Computed values

According to DFT (PBEsol), HgBa2FeO4 [P4/mmm] has an energy of formation of -1.85 eV/atom. According to PET-MAD-S 1.6 (machine-learned potential), ordered Ta₀.₅Nb₀.₅C [P6̄] (biaxial ε∥ = -0.8%, (0001) plane) has a volume of 12.1 Å³/atom. At the DFT (PBEsol) level, ordered Zr₀.₅Ti₀.₅O₂ [Pmn2₁] (biaxial ε∥ = -1.6%, (010) plane) shows a volume of 18.4 Å³/atom. According to SevenNet-l3i5 (machine-learned potential), Pd₃Cu₃Sn₂ [Pmm2] has a bulk modulus of 126 GPa. At the DFT (PBE) level, HfSi2O6 [C222] (at 4 GPa) (remark: doubtful) shows a hole mass (harmonic mean over directions) of 1.887 m_e. At the DFT (PBEsol) level, LiHTa2O6 [R3] shows a calculated smallest direct gap of 3.591 eV. At the DFT (PBE) level, ZnFe₂S₄ [Fd3̄m] shows a volume of 16.5 Å³/atom. At the DFT (PBE) level, a sheet of Pb2SSe (remark: doubtful) shows an ionization energy of 4.42 eV. At the PBE+D3(BJ) level, TaTiS₄ [P6̄m2] shows a density of states within about 0.2 eV of the Fermi level of 0.503 states/eV per atom. According to MACE-MPA-0 (machine-learned potential), In2Ga2SeTe3 [Fmm2] (at 6 GPa) has a volume of 25.7 Å³/atom. According to SCAN, FeNi₃GaAl₃ [P4mm] has a density of states within about 0.2 eV of the Fermi level of 0.538 states/eV per atom. At the rev-vdW-DF2 level, CoI₂ [P3̄m1] (under an applied pressure of 0.5 GPa) shows a volume of 26.2 Å³/atom. According to DFT (PBEsol), ordered Cd₀.₅Zn₀.₅O [P3m1] (biaxial ε∥ = -0.5%, (0001) plane) has a lattice constant a of 3.368 Å, a lattice constant c of 16.95 Å, a density of 6.273 g/cm³, a mean distance to the nearest neighbour of 2.046 Å, a shortest distance from Cd to its first shell of neighbours of 2.159 Å and a longest distance from Cd to its first shell of neighbours of 2.201 Å. At the DFT (PBEsol) level, shandite-type Ni3Sn2S2 [R-3m] (+2% biaxial strain in the (11-20) plane) shows a strain normal to the (11-20) plane of -1.790 %. According to SCAN, InAlSb2 [R3m] (+0.75% biaxial strain in the (0001) plane) has a hole mass (harmonic mean over directions) of 0.083 m_e, an energy relative to the unstrained cell of 1.019 meV/atom and a mean in-plane stress, positive in tension of 0.790 GPa. At the DFT (PBE) level, CoNiSi4 [P4/mmm] (remark: without LO-TO splitting) shows a top optical phonon of 410 cm-1.